DFT results

## Tm/InGaAs₂ (001) stack
r2SCAN with HSE06 band edges results
remark: this method failed a lab check: a barrier's change between two contacts on one III–V crystal; this method failed a lab check: a barrier's change between two nitrides or other such compounds on Si or Ge; 4f levels left out
barrier height Φ_Bn: -0.236 eV
barrier height Φ_Bp: 0.755 eV